Calculated properties

Formula & System & Functional & Remark & gas-phase electronic contribution to the activation free energy at 25 °C [kJ/mol] & Continuum solvation term of the activation Gibbs energy ΔG‡ at 25 °C [kJ/mol] & ΔZPE term of the free-energy barrier ΔG‡ at 25 °C [kJ/mol] & Thermal contribution to the activation enthalpy (excluding zero-point energy) at 25 °C [kJ/mol] & Activation entropy term −TΔS‡ at 25 °C [kJ/mol] \\
\hline
the aqueous cleavage of the Si-Cl bond of SiH(SiH3)2-Cl (a cluster model of silicon after a halogen's etch) by water & 3 further explicit waters, in pure water, associative path & ωB97M-V/SMD//B3LYP-D4 & this method missed its lab check; rough, as its top isn't a saddle & 16.8 & -32.4 & 3.5 & 3.7 & 35.8 \\
aqueous Y-O scission with HF$_{2}$⁻ as the etching species (Y(OH)$_{2}$(H$_{2}$O)-OY(OH)$_{2}$(H$_{2}$O) cluster for Y$_{2}$O$_{3}$) & 3 further explicit waters, etchant at 1 mol/L, a path on which the metal first binds the new group & ωB97M-V/SMD//B3LYP-D4 & this method missed its lab check; the metal has fewer neighbors than in many solids, so may react far more easily than its film; the metal may hold too few waters; ωB97M-V's barriers on metals are below measured ones; forms with a further bridge, which can be much lower, were left out & 65.5 & -15.1 & -5.2 & -0.7 & 0.3 \\
aqueous cleavage of the In-O bond of In(OH)2(H2O)-OSn(OH)3 (a cluster model of an oxide of In, Ga, Zn or Sn, such as IGZO or ITO) by F⁻ & 3 further explicit waters, etchant at 1 mol/L, a path on which the metal first binds the new group & ωB97M-V/SMD//B3LYP-D4 & this method missed its lab check; the metal has fewer neighbors than in many solids, so may react far more easily than its film; the metal may hold too few waters; ωB97M-V's barriers on metals are below measured ones; forms with a further bridge, which can be much lower, were left out & 76.9 & -32.2 & -9.0 & 0.4 & -1.5 \\
the aqueous cleavage of the In-O bond of In(OH)2(H2O)-OGa(OH)2(H2O) (a cluster model of an oxide of In, Ga, Zn or Sn, such as IGZO or ITO) by H2O2 (keeping its O-O bond) & 3 further explicit waters, etchant at 1 mol/L, a path on which the metal first binds the new group & ωB97M-V/SMD//B3LYP-D4 & this method missed its lab check; the metal has fewer neighbors than in many solids, so may react far more easily than its film; the metal may hold too few waters; ωB97M-V's barriers on metals are below measured ones; forms with a further bridge, which can be much lower, were left out & 92.6 & -49.1 & -0.6 & -1.4 & 1.9 \\
the aqueous cleavage of the Si-N bond of SiH(OH)2-NHSiH3 (a cluster model of silicon nitride) by HF2⁻ & 3 further explicit waters, etchant at 1 mol/L, associative path & ωB97M-V/SMD//B3LYP-D4 & this method missed its lab check; ωB97M-V's Si-N barriers are far below those from measured etch rates & -61.9 & 42.6 & 14.9 & -6.2 & 66.8 \\
NH$_{2}$OH-induced Si-O bond rupture in the Si(OSiH$_{3}$)F$_{2}$-OSiH$_{3}$ cluster model of SiO$_{2}$ in aqueous media with the reagent's O as the donor atom & 3 further explicit waters, etchant at 1 mol/L, associative path & ωB97M-V/SMD//B3LYP-D4 & this method missed its lab check & 82.1 & -29.9 & -9.5 & -6.3 & 14.2 \\
aqueous oxidation of the Si-Si bond of SiF-Si under the dimer of a nine-atom cage cut from Si(100) and capped with H (a cluster model of silicon) by H2O2 & 3 further explicit waters, etchant at 1 mol/L, multistep oxidation & ωB97M-V/SMD//B3LYP-D4 & this method missed its lab check & 25.8 & 3.5 & -2.0 & -1.5 & 58.8 \\
rupture of the Si–O linkage of Si(OSiH$_{3}$)$_{2}$F-OSiH$_{3}$ (a molecular model of SiO$_{2}$) on attack by HF together with H$_{3}$PO$_{4}$ in water & 3 further explicit waters, etchant at 1 mol/L, its parts already together, associative path & ωB97M-V/SMD//B3LYP-D4 & this method missed its lab check & -35.8 & 19.2 & 11.4 & -3.6 & 68.8 \\
reaction in which HO$_{2}$⁻ in water oxidizes the silicon–silicon bond of the Si model cluster SiH(OH)$_{2}$-SiH$_{3}$ & 3 further explicit waters, etchant at 1 mol/L, multistep oxidation & ωB97M-V/SMD//B3LYP-D4 & this method missed its lab check & 31.0 & -1.4 & -3.7 & -0.8 & 3.3 \\
aqueous-phase scission of the gallium–oxygen bond in GaF$_{2}$(H$_{2}$O)-OGa(OH)$_{2}$(H$_{2}$O) (a molecular model for Ga$_{2}$O$_{3}$) by HCl & 3 further explicit waters, etchant at 1 mol/L, its parts already together, a path on which the metal first binds the new group & ωB97M-V/SMD//B3LYP-D4 & this method missed its lab check; the metal has fewer neighbors than in many solids, so may react far more easily than its film; the metal may hold too few waters; ωB97M-V's barriers on metals are below measured ones; forms with a further bridge, which can be much lower, were left out & 76.5 & -42.5 & 0.8 & -5.5 & 12.7 \\
breaking of the Si-O bond of Si(OH)F$_{2}$-OH with H$_{3}$PO$_{4}$ as the aqueous etchant & 3 further explicit waters, etchant at 1 mol/L, associative path & ωB97M-V/SMD//B3LYP-D4 & this method missed its lab check & -117.7 & 87.3 & 9.9 & -3.0 & 58.0 \\
hydrolytic Si–O cleavage facilitated by aqueous H$_{2}$PO$_{4}$⁻ in a Si(OSiH$_{3}$)$_{2}$F-OSiH$_{3}$ cluster representing SiO$_{2}$ & 3 further explicit waters, etchant at 1 mol/L, associative path & ωB97M-V/SMD//B3LYP-D4 & this method missed its lab check & -36.4 & 22.3 & 6.3 & -1.8 & 61.9 \\
aqueous-phase scission of the indium–phosphorus bond in In(OH)$_{2}$(H$_{2}$O)-PH$_{2}$ (a molecular model for InP) by HF & 3 further explicit waters, etchant at 1 mol/L, a path on which the metal first binds the new group & ωB97M-V/SMD//B3LYP-D4 & this method missed its lab check; the metal has fewer neighbors than in many solids, so may react far more easily than its film; the metal may hold too few waters; ωB97M-V's barriers on metals are below measured ones & 181.7 & -81.9 & -17.5 & 0.7 & -0.8 \\
attack by H$_{2}$O$_{2}$, with retention of its O–O bond, that ruptures the Al–O bond of an Al(OH)F(H$_{2}$O)-OAl(OH)$_{2}$(H$_{2}$O) cluster representing Al$_{2}$O$_{3}$ in aqueous medium & 3 further explicit waters, etchant at 1 mol/L, a path on which the metal first binds the new group & ωB97M-V/SMD//B3LYP-D4 & this method missed its lab check; the metal has fewer neighbors than in many solids, so may react far more easily than its film; the metal may hold too few waters; ωB97M-V's barriers on metals are below measured ones; forms with a further bridge, which can be much lower, were left out & 101.6 & -55.0 & -3.2 & -2.6 & 5.0 \\
OH⁻-induced Si–Si cleavage of SiHF$_{2}$-SiH$_{3}$ in water (cluster model for Si) & 3 further explicit waters, etchant at 1 mol/L, associative path & ωB97M-V/SMD//B3LYP-D4 & this method missed its lab check & 44.9 & 10.5 & -7.7 & -0.4 & -0.9 \\
the aqueous cleavage of the Si-O bond of SiF3-OSO2OH (a cluster model of SiO2 in sulfuric acid) by F⁻ & 3 further explicit waters, etchant at 1 mol/L, associative path & ωB97M-V/SMD//B3LYP-D4 & this method missed its lab check & -58.7 & 79.0 & -1.0 & -1.0 & 2.6 \\